Formula & Space group & Method & G-modulus [GPa] & Elastic modulus [GPa] \\
\hline
VPt₄ & I4/m & DFT (r2SCAN) & 98 & 258 \\
La₂MnSb₄ & P4̄m2 & DFT (r2SCAN) & 26 & 68 \\
K₂MgH₄ & I4/mmm & DFT (r2SCAN) & 19 & 45 \\
SrCu₂Cd₂ & C2/m & DFT (r2SCAN) & 24 & 61 \\
Mn₄N₃ & I4/mmm & DFT (r2SCAN) & 101 & 244 \\
SrAg₆Ge₂ & P4/mmm & DFT (r2SCAN) & 27 & 72 \\
Mn₂Co₃Al & Cmmm & DFT (r2SCAN) & 124 & 308 \\
Rb₂WBr₆ & Fm3̄m & DFT (r2SCAN) & 4 & 11 \\